First-principles data

r2SCAN+rVV10//rev-vdW-DF2 gives Al(N(CH₃)₂)2F adsorbed on the Al-terminated γ-TiAl(110) surface (remark: the same calculation in rev-vdW-DF2 missed its lab check on binding energies; the slab's lower magnetic state isn't used) a free energy of adsorption with harmonic vibrational contributions at 200 °C and 10 Pa of -1.62 eV, a free energy of adsorption with harmonic vibrational contributions at 300 °C and 10 Pa of -1.30 eV and a free energy of adsorption with harmonic vibrational contributions at 400 °C and 10 Pa of -0.98 eV.
PBE0-D3(BJ)//ωB97X-D3(BJ) gives the gas-phase dissociative ionization e⁻ + Se(NH2) → Se + NH2⁺ + 2 e⁻ (remark: not checked against measurements) a 0 K thermochemical limit for the reaction of 13.89 eV.
r2SCAN+rVV10 predicts that O₃ on a (2×2)-O overlayer at fcc hollows on Ir(111), θ_O = 1/4 ML (molecularly adsorbed at 0.98 per nm²) (remark: at best metastable, as a reacted form is lower in r2SCAN+rVV10) has a closest bonding distance of adsorbate O to surface Ir of 1.94 angstrom and a maximum change in O–O bond length upon adsorption of 0.172 angstrom.
r2SCAN with semicore states gives an O atom (bonded to 1 In and 2 Ga at 1.81 to 2.32 Å) in amorphous indium-gallium oxide (1:1 In:Ga) (sample 2, generated by quenching, no defect introduced) (remark: such values missed their lab check; a learned potential made the glass) a ¹⁷O quadrupolar coupling constant C_Q of -3.86 MHz.
optB88-vdW//rev-vdW-DF2 gives CH₃CHO* → CH₃CO* + H* on Ru/Si-terminated RuSi(110) with the CsCl structure (remark: not checked against measurements) a reaction energy at infinite separation of the adsorbed species of 0.00 eV.
r2SCAN+rVV10 with HSE06 band edges gives Ta at an interstitial site (Taᵢ) in alpha-SnO [P4/nmm, No. 129] (remark: a lower state may be missing; a charge may not be stable; this method missed its lab check) a highest thermodynamically stable charge state of 2 e.
transition-state theory on optB88-vdW//r2SCAN+rVV10 predicts that the reaction BuCCH → C6H9* + H* (by C-H scission, on the surface's metal atoms; BuCCH = 1-hexyne) on bare TiN(100) (1.16 nm² cell, gas at 10 Pa) (remark: r2SCAN+rVV10 missed its lab check on sticking probabilities) has an Arrhenius Ea of the reaction from the adsorbed state at 250 °C of 1.04 eV, a base-10 logarithm of the unimolecular rate constant from the adsorbed state in s⁻¹ at 250 °C of 4.0, a log10 of the backward rate constant (s⁻¹) at 250 °C of 7.1 and a log10 of the reactive sticking coefficient at 250 °C of -5.6.
rev-vdW-DF2//r2SCAN+rVV10 gives the reaction H2O(g) → O(surface) + H2(g) on Ge(100)-p(2×2) + 12.5 O/nm², adsorbed on the bare buckled-dimer surface (lateral cell area of 1.28 nm²) (remark: r2SCAN+rVV10 missed its lab check on metals; a rebuilt layer, which a real surface needn't reach) an average reaction energy from zero to this coverage of -0.22 eV.